First-principles data

Crystal	Case	Method	Remark	s-orbital spin population in the atom's PAW sphere [electrons]	np↑ − np↓ within the atomic PAW sphere [electrons]
amorphous InGaZnO₄ with a low mass density of 4.75 g cm⁻³	O atom (neighbours Ga at 1.86 Å (which has 3 O), Zn at 2.01 Å (4 O), In at 2.22 Å (5 O); 3.04 Å from the defect) at an O vacancy (charge +1; the missing O was bonded to 2 In and 1 Ga; nearest metals Ga at 1.8 Å, In at 2.3 Å, In at 2.6 Å, Zn at 2.7 Å and Ga at 3.1 Å)	LAK on r²SCAN geometries	a learned potential made the glass; this form is never the stable one in HSE06	0.005	0.063